Calculated properties

| formula | system | method | remark | result |
|---|---|---|---|---|
| amorphous In-Zn-O with In:Zn = 1:2 | O atom (bonded to 2 In and 1 Zn; 3.20 Å from the defect) at an O vacancy (charge 0; the missing O was bonded to 1 In and 3 Zn; nearest metals Zn at 1.7 Å, In at 2.4 Å, Zn at 2.4 Å, Zn at 2.7 Å and Zn at 3.0 Å) | HSE06 on r²SCAN geometries | such values missed their lab check; a learned potential made the glass | ¹⁷O C_Q 5.27 MHz |
| amorphous In-Zn-O with In:Zn = 5:1 | O atom (bonded to 3 In and 1 Zn; 3.10 Å from the defect) at an O vacancy holding one H (charge +1; as H on metal; the missing O was bonded to 1 In and 2 Zn; nearest metals Zn at 1.8 Å, Zn at 1.9 Å, In at 2.0 Å, In at 3.2 Å and In at 3.7 Å) | HSE06 on r²SCAN geometries | such values missed their lab check; a learned potential made the glass | ¹⁷O C_Q 1.54 MHz |
| amorphous In-Zn oxide (In:Zn = 1:1) | O atom (bonded to 3 In and 1 Zn; 3.62 Å from the defect) at interstitial H (charge +1; as a hydroxyl; nearest metals In at 2.6 Å, In at 2.7 Å, In at 2.7 Å, In at 2.8 Å and In at 2.9 Å) | LAK on r²SCAN geometries | such values missed their lab check; a learned potential made the glass; the sign means little, as η is near 1 | ¹⁷O C_Q -2.26 MHz |
| a-InGaZnO (In:Ga:Zn = 2:1:2) | O atom (bonded to 2 In, 1 Ga and 1 Zn at 1.85 to 2.56 Å), defect-free, quenched sample 7 | r²SCAN with semicore states | such values missed their lab check; a learned potential made the glass | ¹⁷O C_Q 3.42 MHz |
| amorphous In-Zn-O with In:Zn = 2:1 | O atom (bonded to 3 In at 2.07 to 2.18 Å), defect-free, quenched sample 6 | LAK on r²SCAN geometries | such values missed their lab check; a learned potential made the glass | ¹⁷O C_Q 1.53 MHz |
| a-InGaZnO (In:Ga:Zn = 3:2:1) | O atom (bonded to 1 Ga and 3 Zn; 2.60 Å from the defect) at an O vacancy with one H 2.9 Å away (charge -1; as H on metal; the missing O was bonded to 1 In, 1 Ga and 2 Zn; the metals nearest to the vacant site are Ga at 1.7 Å, In at 1.9 Å, Zn at 2.2 Å, Zn at 2.3 Å and In at 3.6 Å) | HSE06 on r²SCAN geometries | such values missed their lab check; a learned potential made the glass; it may ionize in a larger cell; metals trap two of the electrons, and in HSE06 such forms are almost never as stable as charge +1; the sign means little, as η is near 1 | ¹⁷O C_Q -2.47 MHz |
| amorphous Ga-Zn oxide (Ga:Zn = 1:5) | O atom (bonded to 4 Zn at 1.92 to 2.07 Å), defect-free, quenched sample 3 | LAK on r²SCAN geometries | such values missed their lab check; a learned potential made the glass | ¹⁷O C_Q 3.35 MHz |
| amorphous In-Zn-O with In:Zn = 1:5 | O atom (bonded to 2 In and 2 Zn; to 2 In and 1 Zn without the defect; 2.39 Å from the defect) at interstitial H (charge -1; as H on metal; nearest metals Zn at 1.7 Å, In at 1.9 Å, In at 2.8 Å, Zn at 2.8 Å and Zn at 2.9 Å) | LAK on r²SCAN geometries | such values missed their lab check; a learned potential made the glass; usually not the lowest form at this charge | ¹⁷O C_Q -4.42 MHz |
| amorphous Ga-Zn oxide (Ga:Zn = 1:1) | O atom (of a hydroxyl; neighbours Ga at 1.88 Å (which has 5 O), Zn at 2.12 Å (4 O); H at 0.970 Å; 0.97 Å from the defect) at interstitial H (charge +1; as a hydroxyl; nearest metals Ga at 2.4 Å, Zn at 2.7 Å, Ga at 2.8 Å, Zn at 2.8 Å and Ga at 3.4 Å) | LAK on r²SCAN geometries | such values missed their lab check; a learned potential made the glass; the sign means little, as η is near 1 | ¹⁷O C_Q -7.01 MHz; quadrupolar asymmetry 0.99 |
| a-InGaZnO (In:Ga:Zn = 2:3:1) | O atom (bonded to 1 In, 2 Ga and 1 Zn; 2.47 Å from the defect) at an O vacancy holding two H (charge +2; as one H on metal and a hydroxyl; the missing O was bonded to 1 In and 2 Ga; nearest metals Ga at 1.8 Å, In at 2.2 Å, Ga at 2.5 Å, Ga at 3.4 Å and Ga at 3.8 Å) | HSE06 on r²SCAN geometries | such values missed their lab check; a learned potential made the glass | ¹⁷O C_Q 1.37 MHz |
| amorphous In2O3 | O atom (bonded to 3 In; to 4 In without the defect; 3.10 Å from the defect) at interstitial H (charge -1; as H on metal; nearest metals In at 2.0 Å, In at 2.1 Å, In at 2.4 Å, In at 2.8 Å and In at 3.3 Å) | r²SCAN | such values missed their lab check; a learned potential made the glass; usually not the lowest form at this charge | ¹⁷O C_Q 4.93 MHz; quadrupolar asymmetry 0.17 |
| amorphous In-Ga-O with In:Ga = 1:5 | O atom (bonded to 1 In and 2 Ga; 3.67 Å from the defect) at interstitial H (charge +1; as a hydroxyl; nearest metals Ga at 2.3 Å, Ga at 2.5 Å, Ga at 2.6 Å, Ga at 2.7 Å and Ga at 2.9 Å) | r²SCAN | such values missed their lab check; a learned potential made the glass; the sign means little, as η is near 1 | ¹⁷O C_Q -5.66 MHz; quadrupolar asymmetry 0.99 |